| crystal | symmetry | system | theory | remark | result |
|---|---|---|---|---|---|
| disilicon dinitride oxide | Cmc2₁ | sinoite structure, axes c < b < a, uniaxial tension along [100], other stresses relaxed | DFT-r2SCAN | on a k-mesh that may miss the band edges | calculated band gap (at 0% tensile strain) 5.64 eV; calculated band gap (at 1% tensile strain) 5.56 eV; calculated band gap (at 2.5% tensile strain) 5.40 eV; calculated band gap (at 5% tensile strain) 5.10 eV; calculated band gap (at 7.5% tensile strain) 4.73 eV; calculated band gap (at 10% tensile strain) 4.32 eV |
| BaTiO3 | P4mm | cleavage on the (110) plane, tetragonal perovskite structure, a cut that shares one atomic plane's atoms between the two sides, with O outermost on both sides | DFT-r2SCAN | in r2SCAN the structure is unstable, or nearly so, even before it's strained; this cut was chosen for its relaxed work, and a flat one may break fewer bonds; on a k-mesh that may miss the band edges | calculated band gap (at a rigid opening of 1.05 Å) 1.62 eV; calculated band gap (at a rigid opening of 1.4 Å) 1.57 eV; calculated band gap (at a rigid opening of 1.9 Å) 1.40 eV; calculated band gap (at a rigid opening of 2.6 Å) 1.31 eV; calculated band gap (at a rigid opening of 3.6 Å) 1.27 eV |